Calculated properties

1. trigonal C<sub>6</sub>PbSi<sub>5</sub> in P3m1, -2.4% biaxial strain in the (0001) plane: PBE out-of-plane strain ε<sub>⊥</sub> for the (0001) orientation 0.622 %
2. double perovskite Ca<sub>2</sub>O<sub>6</sub>SiTi, +4.5% biaxial strain in the (001) plane: PBEsol effective mass of electrons 1.08 mₑ
3. Li7TaO6 in R3, +1.5% uniaxial strain along [1-100]: PBEsol unit-cell parameter c 14.50 Å, density 4.176 g/cm³, average nearest-neighbor distance ⟨d<sub>NN</sub>⟩ 1.925 Å, minimum first-shell distance around Ta 1.983 Å, distance from tantalum to the furthest atom in its first coordination sphere 2.036 Å, average lateral strain -0.412 %
4. tetragonal IrNiCu<sub>4</sub>Ga<sub>4</sub> intermetallic in P4mm, -1.5% uniaxial strain along [001]: PBE electronic DOS in a window of about ±0.2 eV centered on the Fermi energy 0.442 states/eV per atom
5. CrVO4-type O<sub>4</sub>PV: r2SCAN total magnetic moment per atom 0.00 μ_B/atom
6. trigonal C<sub>3</sub>Pt<sub>2</sub>Si<sub>3</sub>Sn<sub>2</sub> in P3m1, +2.4% biaxial strain in the (11-20) plane: optB86b-vdW electronic DOS in a window of about ±0.2 eV centered on the Fermi energy 0.305 states/eV per atom
7. ZrSi5C5Sn in P3: PET-OMat-S (machine-learned potential) (remark: without LO-TO splitting) highest-frequency Γ mode without LO–TO splitting 722 cm⁻¹
8. orthorhombic ordered Sc<sub>0.5</sub>In<sub>0.25</sub>Ga<sub>0.25</sub>N in Pmmm: PBEsol cell volume per atom 11.2 Å^3/atom
9. cubic NbO<sub>3</sub>Sr, -1.5% uniaxial strain along [110], other dimensions held: PBE lowest ω<sub>opt</sub>(Γ) (< 0 if imaginary) 85.81 cm⁻¹
10. MnNiSSe in Pmc21, +1% uniaxial strain along [100]: LDA cell volume per atom 16.5 Å^3/atom
11. Al3GaSb2As2 in Fmm2: RPBE (remark: doubtful) effective mass of electrons 0.06 mₑ
12. tetragonal potassium scandium titanium oxide (KScTi<sub>2</sub>O<sub>6</sub>) in I-42m: PBE formation energy -2.84 eV per atom